Computed values

At the DFT (PBEsol) level, Ti3W [No. 123] shows a (ρλ)_ab of 4.384 10⁻¹⁶ Ω m² and a ρλ along the c-axis of 9.180 10⁻¹⁶ Ω m².
At the r2SCAN meta-GGA level, B11 CuTi (external pressure of 3 GPa) shows a (ρλ)_ab of 9.549 10⁻¹⁶ Ω m² and a ρλ along the c-axis of 15.67 10⁻¹⁶ Ω m².
At the DFT (PBEsol) level, Mo3W [No. 123] shows a (ρλ)_ab of 6.626 10⁻¹⁶ Ω m² and a ρλ along the c-axis of 6.890 10⁻¹⁶ Ω m².
According to r2SCAN meta-GGA, hcp silver has a (ρλ)_ab of 8.249 10⁻¹⁶ Ω m² and a ρλ along the c-axis of 8.890 10⁻¹⁶ Ω m².